DFT results

At the HSE06 hybrid DFT level, Mn on Ti's site in rutile TiO2 [P42/mnm] (charge +1, spin 2, about C1 symmetry, nucleus: Ti with 6 O at 1.91 to 2.07 Å, 2.92 Å from the atom with the most spin, mean of 2 alike) (remark: hardly checked against measurements for such a metal; a lower, rearranged state exists) shows an isotropic ⁴⁷Ti hyperfine coupling a of -1.53 MHz and an axial ⁴⁷Ti hyperfine coupling b (A∥ = a + 2b) of -0.22 MHz.